compound, theory, remark, "log10 of the reverse rate coefficient in s⁻¹ per surface site at 300 °C, for unit coverages of the reacting species"
CH₃NH₂(ads) → CH₂NH₂(ads) + H(ads) on hexagonal MoSi₂(101̄1) (Si termination), harmonic transition-state theory on r2SCAN+rVV10//rev-vdW-DF2, the same calculation in rev-vdW-DF2 missed its lab check on barriers; the surface itself rearranges, -0.5